1. PtAu2 in I4/mmm: r2SCAN unit-cell parameter a 2.864 Å, lattice parameter c 12.22 Å
2. tetragonal magnesium acetylide (MgC₂) in #136, Nb substitutional on Mg (NbMg), 1-in-16 replacement: r2SCAN calculated largest E_g near the Fermi energy 1.609 eV, calculated HOMO-LUMO energy gap ΔE_HL 0.424 eV
3. CsAgF3 in I4/mcm, O substituting for F (5-fold site), 8.33% O: r2SCAN DOS within ~0.4 eV of E_F 0.445 states/eV per atom
4. Fe8Ir in I4/mmm, (110) surface, 12.1 Å film: PBEsol+DMFT highest long-lived on-site d-electron moment in the paramagnetic (PM) phase 2.646 μ_B, largest instantaneous d-shell moment m_inst 2.831 μ_B